Computed values

With r²SCAN, we obtain for the La_{Ba} defect in CuBaSi2P3 (P2_1/m) (1 in 6) a length of lattice vector a of 4.524 angstrom, a b lattice parameter of 10.14 angstrom, a cell parameter along the c axis of 6.873 angstrom, a doped-site bond distance d_avg, averaged over the 9 nearest neighbours of 3.301 angstrom and an atomic volume change ΔΩ/Ω0 of -2.899 %.
With HSE06, we obtain for the (1 0 0) surface plane of WTa10 (C2/m) (17.5 Å film) a DOS near EF (about ±0.2 eV) of 0.842 states/eV per atom.
With HSE06, we obtain for the V_{In}× defect (next to 4 Pt) in In3PtBa (P4/nmm) (30-atom cell) a DOS near EF (about ±0.4 eV) of 0.403 states/eV per atom.
With vdW-DF2, we obtain for the (1 0 0) surface plane of CuAsSe (Pnma) (11.6 Å film) (remark: doubtful: it includes the strain energy of another functional's geometry) a surface energy of 0.34 J/m2.
With BEEF-vdW, we obtain for Zn2Au2La (I4/mmm) (remark: doubtful: it includes the strain energy of another functional's geometry) a ΔEf of -0.52 eV/atom.
With BLYP, we obtain for Pt substituting for Ni in NiP2 (Pnnm) (1 in 8) a DOS near EF (about ±0.4 eV) of 0.225 states/eV per atom.
With HSE06, we obtain for the (110) surface of Fr3Bi (Fm-3m) (6.6 Å film) (remark: doubtful: the gap is so narrow that the bands may be crossed or inverted) a calculated lowest direct band-gap energy E_dir of 0.177 eV.
Calculations on TaNi2S3 (P21/m) with MS-PBEl (remark: doubtful: it includes the strain energy of another functional's geometry) yield a ΔEf of -0.56 eV/atom.
With r²SCAN, we obtain for a neutral Y vacancy (site 1 of 2) in Y8Si5As (I-4) (28-atom cell, from the pure elements) a formation energy of 2.81 eV.
Measurements on Al2O3 (phase not stated) find a mean surface energy of 0.905 J/m² (polycrystal). Calculations on the (1 0 0) surface plane of θ-aluminium oxide (C2/m) (22.9 Å film) with LDA (remark: doubtful: it includes the strain energy of another functional's geometry) yield a surface energy of 0.96 J/m2.
With r²SCAN, we obtain for a neutral Pt interstitial in Sr2PtH4 (I4/mmm) (35-atom cell) a maximum atomic displacement in the host lattice of 1.096 angstrom.
With HSE06, we obtain for the As_{Te} defect (site 5 of 5) in Hg2Cd4SeTe5 (P3m1) (1 in 15) (remark: doubtful: the run may have ended in a false, metastable or unconverged electronic or spin state) a calculated largest energy gap near the Fermi level of 0.559 eV.